At the r2SCAN+rVV10 level, PdPtTe3 (P21/m) shows an incompressibility of 72 GPa.

At the DFT (r2SCAN) level, Mg2Ti6C7 (Fm-3m, no. 225) shows an incompressibility of 194 GPa.

At the DFT (r2SCAN) level, Zr2Al5Ge (Cmmm) shows an incompressibility of 113 GPa.

According to DFT (r2SCAN), Ba2AlTaO6 (Fm-3m) has an incompressibility of 178 GPa.

According to r2SCAN+U+rVV10, CaTi4O8 (P-1, no. 2) has an incompressibility of 93 GPa.

At the DFT (r2SCAN) level, Nb10Co2Pt3 (Pmn2_1, no. 31) shows an incompressibility of 210 GPa.

At the r2SCAN+rVV10 level, CsRbNi9In11 (R3m, no. 160) shows an incompressibility of 41 GPa.

At the r2SCAN+rVV10 level, MAX-phase niobium germanium carbide shows an incompressibility of 211 GPa.